Calculated properties

With r2SCAN meta-GGA, we obtain for MgPt5As (P4/mmm) a Pt–As nearest-neighbor distance of 2.52 angstrom and a Mg–Pt nearest-neighbor distance of 2.79 angstrom.

Calculations on monoclinic Ca8RhIn2 (C2/m, no. 12) with r2SCAN meta-GGA yield a Ca–Rh nearest-neighbor distance of 2.89 angstrom and a Ca–In nearest-neighbor distance of 3.22 angstrom.

Calculations on K3CuCd2F9 (C2/m) with r2SCAN meta-GGA yield a Cu–F nearest-neighbor distance of 1.88 angstrom, a Cd–F nearest-neighbor distance of 2.18 angstrom and a K–F nearest-neighbor distance of 2.67 angstrom.

Calculations on trigonal Sc3Pd4In2 (P-3m1, no. 164) with r2SCAN meta-GGA yield a Sc–Pd nearest-neighbor distance of 2.74 angstrom and a Pd–In nearest-neighbor distance of 2.78 angstrom.